{"compound": "Au2Cu8Ni", "space_group": "C2/m", "method": "r2SCAN meta-GGA", "C_abs/V of a small sphere in water (400–700 nm) [μm²/μm³]": 23, "C_abs/V of a small sphere in water (700–1350 nm) [μm²/μm³]": 3.5}
{"compound": "Al8Mg3Ba3", "space_group": "Immm", "method": "r2SCAN meta-GGA", "C_abs/V of a small sphere in water (400–700 nm) [μm²/μm³]": 12, "C_abs/V of a small sphere in water (700–1350 nm) [μm²/μm³]": 4.3}
{"compound": "Ca2RuPdN", "space_group": "P4/mmm", "method": "r2SCAN meta-GGA", "C_abs/V of a small sphere in water (400–700 nm) [μm²/μm³]": 36, "C_abs/V of a small sphere in water (700–1350 nm) [μm²/μm³]": 4.9}
{"compound": "Au9Sn", "space_group": "C2/m", "method": "r2SCAN meta-GGA", "C_abs/V of a small sphere in water (400–700 nm) [μm²/μm³]": 24, "C_abs/V of a small sphere in water (700–1350 nm) [μm²/μm³]": 2.2}
{"compound": "ordered Nb2W0.5Mo2.5", "space_group": "P4/mmm", "method": "r2SCAN meta-GGA", "C_abs/V of a small sphere in water (400–700 nm) [μm²/μm³]": 11, "C_abs/V of a small sphere in water (700–1350 nm) [μm²/μm³]": 3.8}
{"compound": "In2Au3Sr2", "space_group": "Cmcm", "method": "r2SCAN meta-GGA", "C_abs/V of a small sphere in water (400–700 nm) [μm²/μm³]": 21, "C_abs/V of a small sphere in water (700–1350 nm) [μm²/μm³]": 6.6}
{"compound": "LiZnGe", "space_group": "P-6m2", "method": "r2SCAN meta-GGA", "C_abs/V of a small sphere in water (400–700 nm) [μm²/μm³]": 7.1, "C_abs/V of a small sphere in water (700–1350 nm) [μm²/μm³]": 7.0}
{"compound": "Ca2Rh5InAs2", "space_group": "P4/mbm", "method": "r2SCAN meta-GGA", "C_abs/V of a small sphere in water (400–700 nm) [μm²/μm³]": 19, "C_abs/V of a small sphere in water (700–1350 nm) [μm²/μm³]": 4.9}
{"compound": "Mg6ScLa2", "space_group": "P6/mmm", "method": "r2SCAN meta-GGA", "C_abs/V of a small sphere in water (400–700 nm) [μm²/μm³]": 20, "C_abs/V of a small sphere in water (700–1350 nm) [μm²/μm³]": 4.3}
{"compound": "Pt4Ca2Ge3P", "space_group": "P-4m2", "method": "r2SCAN meta-GGA", "C_abs/V of a small sphere in water (400–700 nm) [μm²/μm³]": 28, "C_abs/V of a small sphere in water (700–1350 nm) [μm²/μm³]": 4.8}
{"compound": "Al3GaZr3", "space_group": "C2/m", "method": "r2SCAN meta-GGA", "C_abs/V of a small sphere in water (400–700 nm) [μm²/μm³]": 14, "C_abs/V of a small sphere in water (700–1350 nm) [μm²/μm³]": 6.1}
{"compound": "Mn4TaZr", "space_group": "R3m", "method": "r2SCAN meta-GGA", "C_abs/V of a small sphere in water (400–700 nm) [μm²/μm³]": 12, "C_abs/V of a small sphere in water (700–1350 nm) [μm²/μm³]": 4.4}
{"compound": "Sc2VInC", "space_group": "P4/mmm", "method": "r2SCAN meta-GGA", "C_abs/V of a small sphere in water (400–700 nm) [μm²/μm³]": 13, "C_abs/V of a small sphere in water (700–1350 nm) [μm²/μm³]": 4.2}
{"compound": "PdCu5Ge2", "space_group": "Pbam", "method": "r2SCAN meta-GGA", "C_abs/V of a small sphere in water (400–700 nm) [μm²/μm³]": 27, "C_abs/V of a small sphere in water (700–1350 nm) [μm²/μm³]": 2.3}
{"compound": "Al7Ag2La2Ca", "space_group": "R-3m", "method": "r2SCAN meta-GGA", "C_abs/V of a small sphere in water (400–700 nm) [μm²/μm³]": 12, "C_abs/V of a small sphere in water (700–1350 nm) [μm²/μm³]": 3.8}
{"compound": "SrCu3As2", "space_group": "C2/m", "method": "r2SCAN meta-GGA", "C_abs/V of a small sphere in water (400–700 nm) [μm²/μm³]": 14, "C_abs/V of a small sphere in water (700–1350 nm) [μm²/μm³]": 8.2}